B2GP-PLYP-D3(BJ)//ωB97X-D3(BJ) predicts that the gas-phase dissociative ionization e⁻ + EtCOMe → CH3CH2C(O)CH2⁺ (rearranged) + H + 2 e⁻ (parent molecule: 2-butanone) (remark: this method's mean absolute error is over its lab check's limit) has a thermochemical threshold energy at 0 K of 10.59 eV. r2SCAN-D4//ωB97X-D3(BJ) predicts that the gas-phase dissociative ionization e⁻ + Co(acac)2 → Co(acac)⁺ + acac + 2 e⁻ (acac: acetylacetonato) (remark: not checked against measurements) has a thermochemical threshold energy at 0 K of 11.13 eV. CCSD(T)//ωB97X-D3(BJ) predicts that the gas-phase dissociative ionization e⁻ + RhI3 → RhI2⁺ (rearranged) + I + 2 e⁻ (remark: not checked against measurements; a large triples correction; includes a large, rough spin-orbit shift; a ground state's spin is unsure) has a thermochemical threshold energy at 0 K of 10.50 eV. CCSD(T)//ωB97X-D3(BJ) predicts that the gas-phase dissociative ionization e⁻ + AlCl(OtBu) → AlCl⁺ + OtBu + 2 e⁻ (remark: not checked against measurements) has a thermochemical threshold energy at 0 K of 12.21 eV.